DFT results

At the LC-ωPBE-D3(BJ)/SMD//B3LYP-D4 level, H2SO4-assisted hydrolysis of the Si–N bond in the silicon nitride cluster model Si(NH2)3-NHSiH3 in aqueous solution (associative reaction path, 1 M etchant as a preformed complex, 3 added explicit waters) (remark: this method missed its lab check) shows a Gibbs energy of the reactant complex relative to the separated reactants (25 °C) of -43.7 kJ/mol, a Gibbs energy of the first transition state relative to the separated reactants (Si-O forms, 25 °C) of -37.7 kJ/mol, a Gibbs energy of the first intermediate relative to the separated reactants (adduct, 25 °C) of -70.6 kJ/mol, a Gibbs energy of the second intermediate relative to the separated reactants (adduct, 25 °C) of -97.2 kJ/mol, a Gibbs energy of the third transition state relative to the separated reactants (H transfer, 25 °C) of -95.2 kJ/mol and a Gibbs energy of the third intermediate relative to the separated reactants (adduct, 25 °C) of -113.6 kJ/mol.
According to ωB97M-V/SMD//B3LYP-D4, the aqueous cleavage of the Si-O bond of SiF3-OSi(NH2)3 (a cluster model of silicon oxynitride) by HF2⁻ (3 further explicit waters, etchant at 1 mol/L, associative path) (remark: this method missed its lab check) has a Gibbs energy of the reactant complex relative to the separated reactants (25 °C) of 20.7 kJ/mol, a Gibbs energy of the first intermediate relative to the separated reactants (adduct, 25 °C) of -28.2 kJ/mol, a Gibbs energy of the second transition state relative to the separated reactants (Si-F forms, 25 °C) of -2.8 kJ/mol, a Gibbs energy of the second intermediate relative to the separated reactants (adduct, 25 °C) of -40.2 kJ/mol, a Gibbs energy of the third transition state relative to the separated reactants (3 H transfers, 25 °C) of -11.5 kJ/mol and a Gibbs energy of the third intermediate relative to the separated reactants (adduct, 25 °C) of -43.6 kJ/mol.
At the r2SCAN-D4/SMD//B3LYP-D4 level, the aqueous cleavage of the Si-C bond of Si(OH)3-CH2SiH3 (a cluster model of SiC or SiCO) by HF with H3O⁺ (3 further explicit waters, etchant at 1 mol/L, its parts already together, dissociative path) (remark: this method missed its lab check) shows a Gibbs energy of the reactant complex relative to the separated reactants (25 °C) of 19.8 kJ/mol, a Gibbs energy of the first transition state relative to the separated reactants (H transfer, 25 °C) of 134.8 kJ/mol, a Gibbs energy of the first intermediate relative to the separated reactants (with the bond whole, 25 °C) of 123.5 kJ/mol, a Gibbs energy of the second intermediate relative to the separated reactants (with the bond broken and nothing in its place, 25 °C) of 102.4 kJ/mol and a Gibbs energy of the product complex relative to the separated reactants (25 °C) of -83.2 kJ/mol.
According to ωB97M-V/SMD//B3LYP-D4, the aqueous-phase indium–phosphorus bond oxidation of In(OH)2(H2O)-PH2 (a model cluster for InP) with H2O2 as the oxidizing agent and H3O⁺ present (multi-step oxidation pathway, 3 extra explicit waters, 1 mol L⁻¹ pre-associated etchant) (remark: this method missed its lab check; includes the metal's uptake of water; the metal may hold too few waters) has a Gibbs energy of the reactant complex relative to the separated reactants (25 °C) of -51.9 kJ/mol, a Gibbs energy of the first intermediate relative to the separated reactants (with the bond whole and no new group other than water on the metal after the oxidant has split, 25 °C) of -358.7 kJ/mol, a Gibbs energy of the second intermediate relative to the separated reactants (with the bond whole and a new group other than water on the metal after the oxidant has split, 25 °C) of -356.1 kJ/mol, a Gibbs energy of the third transition state relative to the separated reactants (In-O forms, 25 °C) of -345.2 kJ/mol, a Gibbs energy of the third intermediate relative to the separated reactants (with the bond whole and a new group other than water on the metal after the oxidant has split, 25 °C) of -362.9 kJ/mol and a Gibbs energy of the fourth transition state relative to the separated reactants (In-P breaks, 25 °C) of -336.8 kJ/mol.
According to r2SCAN-D4/SMD//B3LYP-D4, the Si-Si bond-breaking attack of HF2⁻(aq) on the Si(OH)3-SiH3 cluster model of silicon (plus 4 explicit H2O, etchant conc. 1 M, proceeding associatively) (remark: this method missed its lab check) has a Gibbs energy of the reactant complex relative to the separated reactants (25 °C) of 0.2 kJ/mol, a Gibbs energy of the first transition state relative to the separated reactants (Si-F forms, 25 °C) of 38.0 kJ/mol, a Gibbs energy of the intermediate relative to the separated reactants (adduct, 25 °C) of 19.6 kJ/mol, a Gibbs energy of the second transition state relative to the separated reactants (Si-Si breaks and 3 H transfers, 25 °C) of 48.3 kJ/mol and a Gibbs energy of the product complex relative to the separated reactants (25 °C) of -113.7 kJ/mol.
At the DLPNO-CCSD(T)/CBS//B3LYP-D4 plus ωB97M-V/SMD solvation level, the splitting of the silicon model compound SiH2(OH)-SiH2OH at the Si-Si bond by HF in water (plus 3 explicit H2O, etchant conc. 1 M, proceeding associatively) (remark: this method missed its lab check) shows a Gibbs energy of the reactant complex relative to the separated reactants (25 °C) of 25.7 kJ/mol, a Gibbs energy of the first transition state relative to the separated reactants (Si-F forms, 25 °C) of 64.0 kJ/mol, a Gibbs energy of the first intermediate relative to the separated reactants (adduct, 25 °C) of 58.2 kJ/mol, a Gibbs energy of the second transition state relative to the separated reactants (Si-Si breaks, 25 °C) of 73.4 kJ/mol, a Gibbs energy of the second intermediate relative to the separated reactants (with the bond broken and a new group on the center, 25 °C) of 58.5 kJ/mol and a Gibbs energy of the third transition state relative to the separated reactants (4 H transfers, 25 °C) of 73.8 kJ/mol.
At the PBE0-D3(BJ)/SMD//B3LYP-D4 level, the aqueous cleavage of the Zn-O bond of Zn(OH)(H2O)2-OZn(OH)(H2O)2 (a cluster model of an oxide of In, Ga, Zn or Sn, such as IGZO or ITO) by HF2⁻ with NH4⁺ (reactants plus 3 explicit H2O, preformed etchant complex conc. 1 M, incoming group attaches to the metal first) (remark: this method missed its lab check; includes the metal's uptake of water; the metal may hold too few waters; forms with a further bridge, which can be much lower, were left out) shows a Gibbs energy of the reactant complex relative to the separated reactants (25 °C) of -42.0 kJ/mol, a Gibbs energy of the first transition state relative to the separated reactants (Zn-F forms, 25 °C) of -21.1 kJ/mol, a Gibbs energy of the intermediate relative to the separated reactants (with the bond whole and a new group other than water on the metal, 25 °C) of -49.0 kJ/mol, a Gibbs energy of the second transition state relative to the separated reactants (Zn-O breaks, 25 °C) of -10.4 kJ/mol and a Gibbs energy of the product complex relative to the separated reactants (25 °C) of -29.6 kJ/mol.
At the LC-ωPBE-D3(BJ)/SMD//B3LYP-D4 level, the oxidative attack of aqueous HO2⁻ on the Ge–Sn bond of the GeH3–SnH3 cluster model of GeSn (3 additional explicit water molecules, 1 M etchant, single-step oxidation) (remark: this method missed its lab check) shows a Gibbs energy of the reactant complex relative to the separated reactants (25 °C) of 16.5 kJ/mol, a Gibbs energy of the transition state relative to the separated reactants (Ge-O forms, Sn-O forms, Ge-Sn breaks, O-O breaks and H transfer, 25 °C) of 134.0 kJ/mol and a Gibbs energy of the product complex relative to the separated reactants (25 °C) of -323.3 kJ/mol.
According to ωB97M-V/SMD//B3LYP-D4, the aqueous-phase B–O bond-breaking reaction between HF and [BF(OH)2-OH]⁻ (extra explicit H2O: 3, etchant: 1 mol/L, mechanism: dissociative) (remark: this method missed its lab check) has a Gibbs energy of the reactant complex relative to the separated reactants (25 °C) of 3.8 kJ/mol, a Gibbs energy of the first transition state relative to the separated reactants (B-O breaks, 25 °C) of 27.0 kJ/mol, a Gibbs energy of the intermediate relative to the separated reactants (with the bond broken and nothing in its place, 25 °C) of -7.4 kJ/mol, a Gibbs energy of the second transition state relative to the separated reactants (B-F forms, 25 °C) of 24.4 kJ/mol and a Gibbs energy of the product complex relative to the separated reactants (25 °C) of -20.0 kJ/mol.
At the ωB97M-V/C-PCM//B3LYP-D4 level, H2O2-mediated Ge–O bond scission in the SiGe model cluster GeH2(SiH3)-OH in water without cleavage of the etchant's O–O bond (plus 3 explicit H2O, etchant conc. 1 M, proceeding associatively) (remark: this method missed its lab check) shows a Gibbs energy of the reactant complex relative to the separated reactants (25 °C) of 19.6 kJ/mol, a Gibbs energy of the first transition state relative to the separated reactants (Ge-O forms and 2 H transfers, 25 °C) of 94.8 kJ/mol, a Gibbs energy of the intermediate relative to the separated reactants (adduct, 25 °C) of 93.7 kJ/mol, a Gibbs energy of the second transition state relative to the separated reactants (Ge-O breaks and 2 H transfers, 25 °C) of 96.3 kJ/mol and a Gibbs energy of the product complex relative to the separated reactants (25 °C) of 22.4 kJ/mol.
According to ωB97M-V/SMD//B3LYP-D4, the aqueous cleavage of the Si-Ge bond of SiH2(GeH3)-GeH3 (a cluster model of SiGe) by water (3 further explicit waters, in pure water, associative path) (remark: this method missed its lab check) has a Gibbs energy of the reactant complex relative to the separated reactants (25 °C) of 19.2 kJ/mol, a Gibbs energy of the first intermediate relative to the separated reactants (adduct, 25 °C) of 114.3 kJ/mol, a Gibbs energy of the second transition state relative to the separated reactants (Si-Ge breaks, 25 °C) of 115.2 kJ/mol, a Gibbs energy of the second intermediate relative to the separated reactants (with the bond broken and a new group on the center, 25 °C) of 98.8 kJ/mol, a Gibbs energy of the third transition state relative to the separated reactants (2 H transfers, 25 °C) of 100.8 kJ/mol and a Gibbs energy of the product complex relative to the separated reactants (25 °C) of -35.6 kJ/mol.
According to LC-ωPBE-D3(BJ)/SMD//B3LYP-D4, the aqueous cleavage of the Al-O bond of Al(OH)F(H2O)-OAl(OH)2(H2O) (a cluster model of Al2O3) by HF with H3O⁺ (3 further explicit waters, etchant at 1 mol/L, its parts already together, a path on which the metal first binds the new group) (remark: this method missed its lab check; includes the metal's uptake of water; the metal may hold too few waters; forms with a further bridge, which can be much lower, were left out) has a Gibbs energy of the reactant complex relative to the separated reactants (25 °C) of -78.4 kJ/mol, a Gibbs energy of the first transition state relative to the separated reactants (Al-F forms and H transfer, 25 °C) of -25.6 kJ/mol, a Gibbs energy of the intermediate relative to the separated reactants (with the bond whole and a new group other than water on the metal, 25 °C) of -89.8 kJ/mol, a Gibbs energy of the second transition state relative to the separated reactants (Al-O breaks, 25 °C) of -38.3 kJ/mol and a Gibbs energy of the product complex relative to the separated reactants (25 °C) of -66.0 kJ/mol.
According to ωB97M-V/C-PCM//B3LYP-D4, hydrolysis of the Si–O bond in the SiO2 cluster model SiF3-OSiF3 by H2O in aqueous solution (neat H₂O, associative path, 3 added explicit H₂O) (remark: this method missed its lab check) has a Gibbs energy of the reactant complex relative to the separated reactants (25 °C) of 18.9 kJ/mol, a Gibbs energy of the first transition state relative to the separated reactants (Si-O forms, 25 °C) of 24.0 kJ/mol, a Gibbs energy of the first intermediate relative to the separated reactants (adduct, 25 °C) of 0.7 kJ/mol, a Gibbs energy of the second intermediate relative to the separated reactants (adduct, 25 °C) of 8.4 kJ/mol, a Gibbs energy of the third transition state relative to the separated reactants (Si-O breaks and H transfer, 25 °C) of 25.3 kJ/mol and a Gibbs energy of the product complex relative to the separated reactants (25 °C) of 16.7 kJ/mol.
At the LC-ωPBE-D3(BJ)/SMD//B3LYP-D4 level, aqueous-phase silicon–oxygen bond scission by H3PO4 in silicon oxynitride modeled as the Si(NH2)2(OH)-OSiH3 cluster (plus 3 explicit H2O, etchant conc. 1 M, proceeding associatively) (remark: this method missed its lab check) shows a Gibbs energy of the reactant complex relative to the separated reactants (25 °C) of -15.3 kJ/mol, a Gibbs energy of the first transition state relative to the separated reactants (Si-O forms and 3 H transfers, 25 °C) of 2.0 kJ/mol, a Gibbs energy of the first intermediate relative to the separated reactants (adduct, 25 °C) of -35.9 kJ/mol, a Gibbs energy of the second transition state relative to the separated reactants (2 H transfers, 25 °C) of -23.4 kJ/mol, a Gibbs energy of the second intermediate relative to the separated reactants (adduct, 25 °C) of -64.6 kJ/mol and a Gibbs energy of the third transition state relative to the separated reactants (Si-O forms, 25 °C) of -34.7 kJ/mol.
At the r2SCAN-D4/SMD//B3LYP-D4 level, the aqueous cleavage of the Si-C bond of Si(OSiH3)3-CH3 (a cluster model of a low-k organosilicate) by water (3 further explicit waters, in pure water, associative path) (remark: this method missed its lab check) shows a Gibbs energy of the reactant complex relative to the separated reactants (25 °C) of 24.4 kJ/mol, a Gibbs energy of the first transition state relative to the separated reactants (Si-O forms and 2 H transfers, 25 °C) of 101.1 kJ/mol, a Gibbs energy of the second transition state relative to the separated reactants (Si-C breaks and H transfer, 25 °C) of 185.2 kJ/mol and a Gibbs energy of the product complex relative to the separated reactants (25 °C) of -70.1 kJ/mol.
At the LC-ωPBE-D3(BJ)/SMD//B3LYP-D4 level, the aqueous cleavage of the Si-O bond of Si(OH)3-OHf(OH)3 (a cluster model of a silicate of Hf) by F⁻ (3 further explicit waters, etchant at 1 mol/L, associative path) (remark: this method missed its lab check; includes the metal's uptake of water; the metal may hold too few waters; forms with a further bridge, which can be much lower, were left out) shows a Gibbs energy of the reactant complex relative to the separated reactants (25 °C) of -38.7 kJ/mol, a Gibbs energy of the first transition state relative to the separated reactants (Si-F forms, 25 °C) of 26.4 kJ/mol, a Gibbs energy of the intermediate relative to the separated reactants (adduct, 25 °C) of -9.2 kJ/mol, a Gibbs energy of the second transition state relative to the separated reactants (Si-O breaks, 25 °C) of 11.3 kJ/mol and a Gibbs energy of the product complex relative to the separated reactants (25 °C) of -11.6 kJ/mol.
According to PBE0-D3(BJ)/SMD//B3LYP-D4, the aqueous cleavage of the Ge-Si bond of GeH2(SiH3)-SiH3 (a cluster model of SiGe) by OH⁻ with N(CH3)4⁺ (3 further explicit waters, etchant at 1 mol/L, its parts already together, direct path with no adduct) (remark: this method missed its lab check) has a Gibbs energy of the reactant complex relative to the separated reactants (25 °C) of 23.9 kJ/mol, a Gibbs energy of the intermediate relative to the separated reactants (with the bond broken and a new group on the center, 25 °C) of 103.6 kJ/mol, a Gibbs energy of the second transition state relative to the separated reactants (H transfer, 25 °C) of 111.6 kJ/mol and a Gibbs energy of the product complex relative to the separated reactants (25 °C) of 30.2 kJ/mol.
According to LC-ωPBE-D3(BJ)/SMD//B3LYP-D4, the aqueous cleavage of the In-O bond of In(OH)2(H2O)-OZn(OH)(H2O)2 (a cluster model of an oxide of In, Ga, Zn or Sn, such as IGZO or ITO) by HF (with 3 extra explicit water molecules and 1 M etchant, route where the new group first attaches to the metal) (remark: this method missed its lab check; includes the metal's uptake of water; the metal may hold too few waters; forms with a further bridge, which can be much lower, were left out) has a Gibbs energy of the reactant complex relative to the separated reactants (25 °C) of -35.3 kJ/mol, a Gibbs energy of the first transition state relative to the separated reactants (In-F forms, 25 °C) of 1.6 kJ/mol, a Gibbs energy of the first intermediate relative to the separated reactants (with the bond whole and a new group other than water on the metal, 25 °C) of -40.8 kJ/mol, a Gibbs energy of the second transition state relative to the separated reactants (2 H transfers, 25 °C) of -6.5 kJ/mol, a Gibbs energy of the second intermediate relative to the separated reactants (with the bond whole and a new group other than water on the metal, 25 °C) of -9.2 kJ/mol and a Gibbs energy of the third transition state relative to the separated reactants (In-O breaks, 25 °C) of -4.1 kJ/mol.
According to ωB97M-V/C-PCM//B3LYP-D4, the aqueous cleavage of the Si-O bond of SiF3-OB(OH)3⁻ (a cluster model of borosilicate glass) by water (3 further explicit waters, in pure water, associative path) (remark: this method missed its lab check) has a Gibbs energy of the reactant complex relative to the separated reactants (25 °C) of 5.4 kJ/mol, a Gibbs energy of the first transition state relative to the separated reactants (Si-O forms, 25 °C) of 19.9 kJ/mol, a Gibbs energy of the first intermediate relative to the separated reactants (adduct, 25 °C) of 13.5 kJ/mol, a Gibbs energy of the second intermediate relative to the separated reactants (adduct, 25 °C) of -6.3 kJ/mol, a Gibbs energy of the third transition state relative to the separated reactants (H transfer, 25 °C) of 17.6 kJ/mol and a Gibbs energy of the third intermediate relative to the separated reactants (adduct, 25 °C) of -2.1 kJ/mol.
At the r2SCAN-D4/SMD//B3LYP-D4 level, the cleavage of the Ge–O bond by aqueous OH⁻ in the GeCl(OH)2-OGeH3 cluster model of GeO2 (plus 3 explicit H2O, etchant conc. 1 M, proceeding associatively) (remark: this method missed its lab check) shows a Gibbs energy of the reactant complex relative to the separated reactants (25 °C) of -24.5 kJ/mol, a Gibbs energy of the first transition state relative to the separated reactants (Ge-O forms and 2 H transfers, 25 °C) of 4.5 kJ/mol, a Gibbs energy of the first intermediate relative to the separated reactants (adduct, 25 °C) of -48.4 kJ/mol, a Gibbs energy of the second transition state relative to the separated reactants (2 H transfers, 25 °C) of -1.6 kJ/mol, a Gibbs energy of the second intermediate relative to the separated reactants (adduct, 25 °C) of -0.7 kJ/mol and a Gibbs energy of the third transition state relative to the separated reactants (Ge-O breaks, 25 °C) of 7.8 kJ/mol.
At the r2SCAN-D4/SMD//B3LYP-D4 level, the aqueous cleavage of the Si-O bond of Si(OH)3-OH by HO2⁻ (keeping its O-O bond) (plus 3 explicit H2O, etchant conc. 1 M, proceeding associatively) (remark: this method missed its lab check) shows a Gibbs energy of the reactant complex relative to the separated reactants (25 °C) of -16.2 kJ/mol, a Gibbs energy of the first transition state relative to the separated reactants (Si-O forms, 25 °C) of 24.3 kJ/mol, a Gibbs energy of the intermediate relative to the separated reactants (adduct, 25 °C) of 7.8 kJ/mol, a Gibbs energy of the second transition state relative to the separated reactants (Si-O breaks and H transfer, 25 °C) of 39.4 kJ/mol and a Gibbs energy of the product complex relative to the separated reactants (25 °C) of -4.8 kJ/mol.
According to LC-ωPBE-D3(BJ)/SMD//B3LYP-D4, the wet-etch step in which aqueous F⁻ together with NH4⁺ breaks the Si-Ge bond of Si(GeH3)(OH)2-GeH3 (cluster model for SiGe) (associative reaction path, 1 M etchant as a preformed complex, 3 added explicit waters) (remark: this method missed its lab check) has a Gibbs energy of the reactant complex relative to the separated reactants (25 °C) of 9.1 kJ/mol, a Gibbs energy of the first transition state relative to the separated reactants (Si-F forms, 25 °C) of 45.3 kJ/mol, a Gibbs energy of the first intermediate relative to the separated reactants (adduct, 25 °C) of 28.9 kJ/mol, a Gibbs energy of the second transition state relative to the separated reactants (Si-Ge breaks, 25 °C) of 53.9 kJ/mol, a Gibbs energy of the second intermediate relative to the separated reactants (with the bond broken and a new group on the center, 25 °C) of 37.8 kJ/mol and a Gibbs energy of the third transition state relative to the separated reactants (H transfer, 25 °C) of 36.6 kJ/mol.
At the ωB97M-V/SMD//B3LYP-D4 level, the EDA-assisted Si–Si hydrolysis step in aqueous silicon etching (cluster model SiH(SiH3)2-SiH3) (plus 3 explicit H2O, etchant conc. 1 M, proceeding associatively) (remark: this method missed its lab check) shows a Gibbs energy of the reactant complex relative to the separated reactants (25 °C) of 22.8 kJ/mol, a Gibbs energy of the first transition state relative to the separated reactants (Si-O forms, 25 °C) of 70.6 kJ/mol, a Gibbs energy of the first intermediate relative to the separated reactants (adduct, 25 °C) of 59.6 kJ/mol, a Gibbs energy of the second transition state relative to the separated reactants (Si-Si breaks and H transfer, 25 °C) of 76.0 kJ/mol, a Gibbs energy of the second intermediate relative to the separated reactants (with the bond broken and a new group on the center, 25 °C) of 69.9 kJ/mol and a Gibbs energy of the third transition state relative to the separated reactants (H transfer, 25 °C) of 81.4 kJ/mol.
At the LC-ωPBE-D3(BJ)/SMD//B3LYP-D4 level, the Si–C cleavage reaction Si(OH)3–CH3 + OH⁻ + N(CH3)4⁺ in water (cluster model of low-κ OSG) (associative reaction path, 1 M etchant as a preformed complex, 3 added explicit waters) (remark: this method missed its lab check) shows a Gibbs energy of the reactant complex relative to the separated reactants (25 °C) of -3.7 kJ/mol, a Gibbs energy of the first transition state relative to the separated reactants (Si-O forms, 25 °C) of 54.0 kJ/mol, a Gibbs energy of the intermediate relative to the separated reactants (adduct, 25 °C) of 31.6 kJ/mol, a Gibbs energy of the second transition state relative to the separated reactants (Si-C breaks and H transfer, 25 °C) of 134.4 kJ/mol and a Gibbs energy of the product complex relative to the separated reactants (25 °C) of -94.1 kJ/mol.